Crystal, Symmetry, System, Method, Remark, Result
IrCoCuAl, -, "film with its surfaces parallel to the (110) planes, thickness: approx. 8 Å", HSE06, -, density of states within about 0.2 eV of the Fermi level 0.344 states/eV per atom; spin polarisation near the Fermi level -0.19 %; largest spin moment on one atom 2.042 μB
Pd6Cu2Ge, No. 189, -, WC, -, density of states within about 0.2 eV of the Fermi level 0.463 states/eV per atom
Hf2Zr3Rh3, No. 71, -, r2SCAN, -, density of states within about 0.2 eV of the Fermi level 0.835 states/eV per atom
Ir3Sn4, R-3m, "(10-11) surface, 10.7 Å film", r2SCAN, doubtful, density of states within about 0.2 eV of the Fermi level 0.491 states/eV per atom
Mg2ScSn3, -, "film with its surfaces parallel to the (100) planes, ~9 Å slab cut parallel to {110} of the tetragonal parent structure, with Zn occupying the outermost Mg sites", HSE06, -, density of states within about 0.2 eV of the Fermi level 0.466 states/eV per atom
Nb4GaGe (101) surface, No. 124, slab thickness = 4.0 Å, vdW-DF2, -, density of states within about 0.2 eV of the Fermi level 1.018 states/eV per atom
GdCuCd, No. 189, -, PBEsol, -, density of states within about 0.2 eV of the Fermi level 0.813 states/eV per atom; spin polarisation near the Fermi level -2.89 %; largest spin moment on one atom 7.024 μB
Ag2CuAl2 (0001) surface, No. 166, slab thickness = 10.7 Å, LDA, doubtful, density of states within about 0.2 eV of the Fermi level 0.277 states/eV per atom
LaZn4 (100) surface, No. 63, slab thickness = 12.5 Å, PBEsol, doubtful, density of states within about 0.2 eV of the Fermi level 0.676 states/eV per atom
TiTaMo3 (010) surface, No. 42, slab thickness = 4.5 Å, r²SCAN+SOC, -, density of states within about 0.2 eV of the Fermi level 0.991 states/eV per atom
AgCuSb, No. 129, -, HISS, -, density of states within about 0.2 eV of the Fermi level 0.272 states/eV per atom
Mg4Pt2GaGe, -, "film with its surfaces parallel to the (11-20) planes, ≈11-Å-thick layer with the outermost Mg substituted by Ag, indices in the ordered crystal's lattice basis", HSE06, doubtful, density of states within about 0.2 eV of the Fermi level 0.398 states/eV per atom
La3ZnN (11-20) surface, No. 167, slab thickness = 10.6 Å, r2SCAN, -, density of states within about 0.2 eV of the Fermi level 0.763 states/eV per atom
V7Ru (100) surface, No. 139, slab thickness = 4.2 Å, r²SCAN+SOC, -, density of states within about 0.2 eV of the Fermi level 1.663 states/eV per atom
Cr2ZnC, R-3m, "(11-20) surface, 8.4 Å film", LDA, -, density of states within about 0.2 eV of the Fermi level 0.910 states/eV per atom; spin polarisation near the Fermi level 22.65 %; largest spin moment on one atom 2.908 μB
MgRhIn2 (001) surface, No. 63, slab thickness = 4.2 Å, LDA, doubtful, density of states within about 0.2 eV of the Fermi level 0.908 states/eV per atom
TiTaB3, No. 63, -, PBEsol, -, density of states within about 0.2 eV of the Fermi level 0.162 states/eV per atom; shear modulus (Hill average) 244.2 GPa; Young's modulus (Hill average) 568.7 GPa; Poisson's ratio (Hill average) 0.164; longitudinal speed of sound in a polycrystal 8.156 km/s; transverse speed of sound in a polycrystal 5.169 km/s
GdPt2In, -, "film with its surfaces parallel to the (10-10) planes, thickness ≈ 8 Å, Y substituted for the outermost Gd", r2SCAN, doubtful, density of states within about 0.2 eV of the Fermi level 0.484 states/eV per atom
SrLa4Pt4, -, "film with its surfaces parallel to the (100) planes, ≈10-Å-thick layer with the outermost La substituted by Y, indices in the ordered crystal's lattice basis", HISS, -, density of states within about 0.2 eV of the Fermi level 0.556 states/eV per atom
Cu2HgGeS2Te2, No. 42, -, LDA, -, density of states within about 0.2 eV of the Fermi level 0.086 states/eV per atom
MgLaY, -, "film with its surfaces parallel to the (100) planes, thickness ≈ 8 Å, Zn substituted for the outermost Mg", PBEsol, -, density of states within about 0.2 eV of the Fermi level 1.573 states/eV per atom
Mg4AlSn (101) surface, No. 123, slab thickness = 3.9 Å, PBEsol, -, density of states within about 0.2 eV of the Fermi level 0.566 states/eV per atom
CaYS2 (11-20) surface, No. 194, slab thickness = 5.8 Å, PBEsol, -, density of states within about 0.2 eV of the Fermi level 0.540 states/eV per atom
Mg3Y3Pd2Au (10-10) surface, No. 189, slab thickness = 6.4 Å, r2SCAN, -, density of states within about 0.2 eV of the Fermi level 0.806 states/eV per atom